First-principles data

crystal & case & theory & remark & energy of segregation from the same kind of site in bulk TiSi2 to the most stable site (negative if bound) [eV] \\
\hline
C54 TiSi2 (101) twin boundary with S substituting for Ti & 1.24 solute atoms per nm², with a the shortest axis and c the longest & r2SCAN meta-GGA & not checked against measurements & -0.40 \\